- Ti2Se3S3, 2D sheet, at the lattice parameters of Hf2Se3S3: r2SCANh (remark: doubtful: the step to a band edge, which was taken from another method's bands, may not hold here) computed minimum direct band gap 1.182 eV
- HfWO5 (hafnium tungsten oxide) (space group Pm): PET-OMat-S (machine-learned potential) B_0 118 GPa
- Ru-Pt compound RuPt (space group P4/mmm), +0.8% (001) biaxial strain: DFT-r2SCAN D(E) averaged from about 0.2 eV below to about 0.2 eV above E_F 1.349 states/eV per atom, average Fermi velocity 4.816 10⁵ m/s, energy relative to the unstrained structure 2.552 meV atom⁻¹, half-trace of the in-plane stress tensor (compression negative) 3.409 GPa
- Sr3O2Se (space group P-3m1): WC m_h* (harmonic average over directions) 0.595 m0
- Sc-Hf-Cu compound ScHfCu2 (space group P4/mmm): DFT-PBEsol average volume per atom 16 Å^3/atom
- Ti2CN (space group P-3m1): DFT-PBE D(E) averaged from about 0.2 eV below to about 0.2 eV above E_F 0.423 states/eV per atom, average Fermi velocity 3.750 10⁵ m/s
- ZrGeSi2O8 (space group Pm): DFT-PBE effective mass of electrons 0.62 m0
- iron(II,III) oxide (Fe3O4) (space group I41md): DFT-PBE net spin moment 0.0 μ_B/atom [experimental value: Fe3O4 (inverse spinel, Fd-3m): saturation moment per atom 0.57 μB]